Calculated properties

We ran r²SCAN on r²SCAN+rVV10 geometries on a surface Al atom (bonded to 3 N, and to O of the adsorbate; 1.9 Å below the adsorbate-free surface's top heavy atom) beside reacted CO2 (turned into CH2NO2 (with NH2 from the slab, on Al)) on (3NH2 + NH3)/AlN(0001) with one adsorbate on each top-layer Al (areal coverage of 1.00 per square nanometer) (remark: the slab has an unscreened polarization field; other products may be lower) and found that its Q_Bader of Al (ground state) is 2.43 e and its QTAIM charge of Al in the presence of the core hole, including the hole's charge is 2.77 e.